First-principles data

crystal & case & theory & remark & result \\
\hline
t-HfO2 (112) slab in vacuum (P42/nmc, 8 cation layers) & indexed on a 3.6 × 3.6 × 5.2 Å cell, with 1 HCl taken up on each face per 36 Å² cell & LDA on r²SCAN+rVV10 geometries & not checked against measurements; the bare film is only metastable; it may have no barrier to the lower form; only metastable & energy change from the bare film (per HCl taken up, negative if favorable) -2.767 eV \\
slab model of the orthorhombic Pca21 Hf0.5Zr0.5O2 (011) surface (free-standing, 8 cation layers) & polar axis c, Hf and Zr in alternate planes, with 3 × (O replaced by 2 F) on each face per 37 Å² cell & r²SCAN on r²SCAN+rVV10 geometries & not checked against measurements; includes the effect of the field from its faces' net charge; the bare film is only metastable & energy change from the bare film (per O replaced by 2 F, taking up HF and giving off H2O, negative if favorable) -2.095 eV \\
a free-standing (010) film of 6 cation layers cut from polar orthorhombic (Pca21) ZrO2 & polar axis c, with 2 × (O replaced by NH) on each face per 27 Å² cell & r²SCAN+rVV10 & not checked against measurements; the bare film is only metastable & energy change from the bare film (per O replaced by NH, taking up NH3 and giving off H2O, negative if favorable) 0.921 eV \\